rhombohedral GaAl3Sb3As [R3m] by PET-MAD-S 1.6 (machine-learned potential) => longitudinal acoustic velocity (polycrystalline average) 4.601 km/s, vt (polycrystal) 2.597 km/s, θD^el 284.3 K
orthorhombic W12MoNb2Ta [Fmmm] by DFT-PBEsol => longitudinal acoustic velocity (polycrystalline average) 5.204 km/s, vt (polycrystal) 2.756 km/s, θD^el 364.4 K
Sn6SiGe3 [Imm2] by DFT-r2SCAN => longitudinal acoustic velocity (polycrystalline average) 4.188 km/s, vt (polycrystal) 2.420 km/s, θD^el 258.1 K
monoclinic Al2GaInB2Sb6 [C2] by PET-OMAD-S (machine-learned potential) => longitudinal acoustic velocity (polycrystalline average) 4.290 km/s, vt (polycrystal) 2.317 km/s, θD^el 260.9 K
rhombohedral Hg3BeTe3S [R3m] by DFT-PBEsol => longitudinal acoustic velocity (polycrystalline average) 3.014 km/s, vt (polycrystal) 1.446 km/s, θD^el 158.4 K